DFT results

compound, system, method, remark, excess stress per surface in the direction of the 7.13 Å cell edge (positive values tensile) [N/m], excess in-plane normal force per unit width per face perpendicular to the 7.13 Å cell edge (positive in tension) [N/m], absolute excess shear stress per surface along the 7.13 Å lattice vector [N/m]
"c-HfO2 (111) slab in vacuum (Fm-3m, 5 cation layers)", with 2 × (O replaced by NH) on each face per 44 Å² cell, r²SCAN+rVV10, "not checked against measurements; the film left that phase as it relaxed, and what it became depends on the search", 4.05, 4.83, 0.68